Computed values

Within rigid-ion Morse (force field), Ca2ZnO3 (Immm) is found to have an incompressibility of 117 GPa.
MoFeCoPb (F-43m) was studied in DFT (PBEsol), where its incompressibility equals 199 GPa.
Within MACE-MPA-0 (machine-learned potential), Cu$_{2}$CdGeSe$_{3}$Te (Cm, no. 8) is found to have an incompressibility of 49 GPa.
BiSb3Se2Te4 (Pm) was studied in rVV10, where its incompressibility equals 35 GPa.
Within DFT (PBEsol), Hf$_{6}$C$_{2}$O (P-31m, no. 162) is found to have an incompressibility of 175 GPa.
TaWPt$_{6}$ (P-6m2, no. 187) was studied in PET-OMat-S (machine-learned potential), where its incompressibility equals 260 GPa.
Within PET-OMat-S (machine-learned potential), LaRuNAs (P4/nmm, no. 129) is found to have an incompressibility of 139 GPa.
ordered Mg$_{0.5}$Cd$_{0.5}$Cu (Fm-3m, no. 225) was studied in PET-OMAD-S (machine-learned potential), where its incompressibility equals 87 GPa.
Within SevenNet-l3i5+D3(BJ) (machine-learned potential), Mg$_{2}$LaTaO$_{6}$ (R-3, no. 148) is found to have an incompressibility of 146 GPa.
CdHg$_{2}$Te$_{2}$Se (Cmc2$_{1}$, no. 36) was studied in PET-OMAD-S (machine-learned potential), where its incompressibility equals 44 GPa.
Within DFT (PBEsol), CuAgZnSiS$_{4}$ (I-4, no. 82) is found to have an incompressibility of 83 GPa.
Within HSE06 hybrid DFT, MgCoGa (I4mm, no. 107) (remark: doubtful) is found to have an incompressibility of 72 GPa.